PBEsol gives Li2AgCl3 (space group Immm) (+0.8% biaxial strain in the (100) plane) a harmonic mean of the directional hole effective masses of 1.326 mₑ, a strain energy of 0.406 meV per atom and a half-trace of the in-plane stress tensor (compression negative) of 0.544 GPa.
LDA gives hexagonal TaAlC2 (space group P63mc) a harmonic mean of the directional hole effective masses of 0.695 mₑ.
TASK gives orthorhombic ordered W0.25Mo0.75Te2 (space group Pmm2) (biaxially strained by -1.6% in the (010) plane) a harmonic mean of the directional hole effective masses of 0.674 mₑ.
LAK gives tetragonal ordered In0.6Al0.4P (space group I-4m2) a harmonic mean of the directional hole effective masses of 0.314 mₑ.